DFT results

rhombohedral GeBi$_{2}$Te$_{4}$ [R$\bar{3}$m] by DFT (LDA) → electron effective mass m* 0.12 mₑ
orthorhombic Pb$_{2}$FeTaO$_{6}$ (lead iron tantalate) [Pmm2], (010) plane strained biaxially by +1% by DFT-PBE (remark: not the ground state) → maximum distance from Pb to its first-shell neighbors 2.814 Å, strain along the (010) plane normal -0.872 %